Formula  System  Functional  Remark  Stable defect charge at E$_{F}$ − E$_{V}$ = 0, with E$_{V}$ that of a-InGaZnO$_{4}$ [e]  Equilibrium defect charge in the n-type limit, E$_{F}$ = E$_{C}$ of amorphous InGaZnO$_{4}$ [e]
model 2 of the a-SiO$_{2}$/a-InGaZnO$_{4}$ interface with a nearby O vacancy and added S  depth in a-InGaZnO$_{4}$ = 1.3 Å, relative to interface 2  TASK  one site in one model; shallow levels aren't counted; includes a wider rearrangement of the stack; its depth differs with its charge  4  0.00
an O vacancy near the interface of amorphous HfO2 on amorphous InGaZnO4  6.5 Å into the amorphous InGaZnO4 from interface 2, at a site bonded to 1 Ga + 1 In + 1 Zn  TASK  one site in one model; shallow levels aren't counted; a nearby site is lower; a lower state of another sort isn't counted; a lower structure may be missing  2  0.00
defect complex of an oxygen vacancy and an added nitrogen atom near the a-Al$_{2}$O$_{3}$/a-InGaZnO$_{4}$ heterointerface  depth in a-Al$_{2}$O$_{3}$ = 5.1 Å, relative to interface 2  HISS  one site in one model; shallow levels aren't counted; includes a wider rearrangement of the stack  4  -1